Simulation summary

β-RbCrCl3 (space group C2/m) by PBEsol+DMFT => max. long-lived d moment (PM state) 3.944 μ_B, maximum equal-time d-shell moment 3.997 μ_B
HfRu3C (space group Pm-3m) by PBEsol+DMFT => max. long-lived d moment (PM state) 0.072 μ_B, maximum equal-time d-shell moment 1.521 μ_B, quasiparticle mass enhancement 1.173